DFT results

[PBEsol on HSE06 geometries] hexagonal La₂O₃ in P3̄m1, no. 164, oxygen divacancy, charge -2, spin 1, on the O site with 6 La at a mean 2.73 Å and the O site with 4 La at a mean 2.39 Å, about Cs symmetry: total spin population on the La atoms = 1.34 electrons, total spin population on the O atoms = 0.66 electrons